Computed values

r2SCAN predicts that LiNbWO<sub>6</sub> (P-42<sub>1</sub>m, #113) has a distance to the next valence band of 0.49 eV.
r2SCAN+rVV10 predicts that Cs<sub>2</sub>Se<sub>3</sub>S<sub>2</sub> (C2/m, #12) has a nearest neighbours (Se–S) of 2.19 Å and a nearest neighbours (Cs–Se) of 3.58 Å.